{"compound": "TlNO3", "space_group": "R3m, #160", "method": "DFT-PBEsol", "lowest Γ-point phonon frequency excluding acoustic modes (imaginary reported as negative) [cm-1]": 77.20, "mean electronic dielectric constant ε_∞": 3.264, "directionally averaged long-wavelength refractive index": 1.807, "birefringence (n_e − n_o)": -0.321, "measured": "TlNO3 (orthorhombic, Pnma): refractive index = 1.817 (at 589 nm)"}
{"compound": "MgScHf", "space_group": "P4/nmm, #129", "method": "DFT-HSE06", "electronic DOS in a window of about ±0.2 eV centered on the Fermi energy [states/eV per atom]": 0.598}
{"compound": "CaFe2As2", "space_group": "P-3m1, #164", "method": "DFT-PBEsol", "remark": "not the ground state", "electronic DOS in a window of about ±0.2 eV centered on the Fermi energy [states/eV per atom]": 1.092, "spin polarization ratio near the Fermi energy [%]": -52.72, "largest atomic spin magnetic moment [μ_B]": 1.519, "measured": "CaFe2As2 (orthorhombic): ordered moment = 0.8 μB (for Fe, antiferromagnetic low-temperature phase)"}
{"compound": "SnPb3S3Se", "space_group": "R3m, #160", "method": "DFT-r2SCAN", "remark": "without LO-TO splitting", "highest-frequency Γ mode without LO–TO splitting [cm-1]": 231}
{"compound": "Cs2SnClBr5", "space_group": "I4mm, #107", "method": "DFT-r2SCAN", "remark": "doubtful", "hole effective mass (harmonic mean over directions) [m₀]": 1.258}
{"compound": "GaAlNAs", "space_group": "Pmn21, #31", "method": "MACE-MPA-0 (machine-learned potential)", "Debye temperature Θ_D from the average sound velocity [K]": 352.7}
{"compound": "Zn4InGaO7", "space_group": "P63/mmc, #194", "method": "r²SCAN+D3(BJ)", "mean electronic dielectric constant ε_∞": 4.152, "directionally averaged long-wavelength refractive index": 2.038}
{"compound": "Nb6MoW2Pt3", "space_group": "Immm", "method": "SG4", "remark": "doubtful: the cell and its end members may not have kept one structure", "energy of mixing ΔE_mix (reference states: Nb2MoPt and Nb2WPt, both in space group Fm-3m) [meV/atom]": -1.045}